Computed values

| Crystal | Case | Theory | Nearest-neighbor B–P distance [angstrom] | Spring constant for stretching between boron and the closest phosphorus atom [eV/Å²] | Nearest-neighbor B–In distance [angstrom] | Spring constant for stretching between boron and the closest indium atom [eV/Å²] | Interatomic distance r between B and its 2nd–4th closest In atoms [angstrom] | B–In stretching force constant for the 2nd to 4th nearest In atoms [eV/Å²] |
|---|---|---|---|---|---|---|---|---|
| zinc-blende indium phosphide | B interstitial (Bᵢ), q = +1 | DFT-HSE06 | 1.73 | 30.2 | 2.25 | 10.1 | 3.05 | 0.3 |